Simulation summary

According to DFT (r2SCAN), zinc monosulfide (ZnS) in F-43m ((111)[11-2] shear loading, all other σ_ij = 0) has an interatomic distance of the most elongated Zn-S neighbor pair at 0% applied shear strain of 2.335 Å, an interatomic distance of the most elongated Zn-S neighbor pair at 1.4% applied shear strain of 2.336 Å, an interatomic distance of the most elongated Zn-S neighbor pair at 3.5% applied shear strain of 2.339 Å, an interatomic distance of the most elongated Zn-S neighbor pair at 7% applied shear strain of 2.343 Å, an interatomic distance of the most elongated Zn-S neighbor pair at 10.5% applied shear strain of 2.348 Å and an interatomic distance of the most elongated Zn-S neighbor pair at 14% applied shear strain of 2.353 Å.